r2SCAN molecular dynamics gives the recoil ejection of Cu from the surface of initially bare Cu(111), then modified (added F: 6.1 per nm²) (kick along the outward normal to the Cu atom, which has 9 Cu-Cu and 1 Cu-F bonds to the surface and lies 1.44 Å below the highest atom, 0.66 nm² cell at 0 K, one trajectory after a recoil of 5.739 eV) (remark: may be off, as the trajectory didn't conserve energy well) a perpendicular kinetic energy E_⊥ of Cu at 123.64 fs of 1.16 eV, a perpendicular kinetic energy E_⊥ of Cu at 149.79 fs of 0.83 eV and a perpendicular kinetic energy E_⊥ of Cu at 185.75 fs of 0.42 eV.